{"formula": "selenium", "sg": "P212121, orthorhombic", "case": "neutral vacancy (site 1 of 4), supercell size: 32 atoms, reference: pure elements", "xc": "r²SCAN+rVV10", "remark": "doubtful: it includes the strain energy of another functional's geometry", "formation enthalpy [eV]": 0.20}
{"formula": "Ga6NAs4Sb", "sg": "Cm, monoclinic", "case": "neutral Ga self-interstitial, supercell size: 36 atoms, reference: pure elements", "xc": "r2SCAN meta-GGA", "formation enthalpy [eV]": 0.61}
{"formula": "YSc2InN", "sg": "P4/mmm", "case": "neutral H interstitial, 30-atom cell, from the pure elements", "xc": "DFT-LDA", "remark": "doubtful: it includes the strain energy of another functional's geometry", "formation enthalpy [eV]": -0.25}
{"formula": "YCu3Al2", "sg": "P6/mmm, hexagonal", "case": "neutral vacancy on the Cu sublattice, supercell size: 36 atoms, reference: pure elements", "xc": "r2SCAN meta-GGA", "formation enthalpy [eV]": 1.58}
{"formula": "Y3Zn2Si4", "sg": "C2/m", "case": "neutral Y-on-Zn antisite, 27-atom cell, from the pure elements", "xc": "DFT (PBEsol)", "formation enthalpy [eV]": 3.13}
{"formula": "Ni8Cu3", "sg": "C2/m, monoclinic", "case": "neutral vacancy on the Cu sublattice (next to 2 Cu and 10 Ni), 33-atom host supercell, Ni-rich regime", "xc": "N12", "remark": "doubtful: it includes the strain energy of another functional's geometry", "formation enthalpy [eV]": 1.85}
{"formula": "Hf3Zr2S9Se", "sg": "P3m1", "case": "neutral S vacancy (site 8 of 9), 45-atom cell, from the pure elements", "xc": "r²SCAN+rVV10", "remark": "doubtful: it includes the strain energy of another functional's geometry", "formation enthalpy [eV]": 4.65}
{"formula": "V5Se2S2", "sg": "C2/m, monoclinic", "case": "neutral vanadium-on-Se antisite defect, supercell size: 27 atoms, reference: pure elements", "xc": "MS-PBEl", "remark": "doubtful: it includes the strain energy of another functional's geometry", "formation enthalpy [eV]": 3.07}
{"formula": "Ti5MoZn4", "sg": "P4/mmm", "case": "neutral Ti vacancy (site 3 of 3), 40-atom cell, from the pure elements", "xc": "r2SCAN meta-GGA", "formation enthalpy [eV]": 3.39}
{"formula": "Sn2Si4C5Ge", "sg": "P2, monoclinic", "case": "neutral C-on-Ge antisite defect, supercell size: 48 atoms, reference: pure elements", "xc": "DFT-LDA", "remark": "doubtful: it includes the strain energy of another functional's geometry", "formation enthalpy [eV]": -1.34}
{"formula": "Sn5Ge8Si", "sg": "Cm", "case": "neutral Ge vacancy (site 6 of 8), 42-atom cell, from the pure elements", "xc": "AM05", "remark": "doubtful: it includes the strain energy of another functional's geometry", "formation enthalpy [eV]": 1.06}
{"formula": "BaPtAl2", "sg": "Cmcm, orthorhombic", "case": "neutral vacancy on the Ba sublattice, supercell size: 32 atoms, reference: pure elements", "xc": "HSE06 hybrid DFT", "remark": "doubtful: it includes the strain energy of another functional's geometry", "formation enthalpy [eV]": 2.38}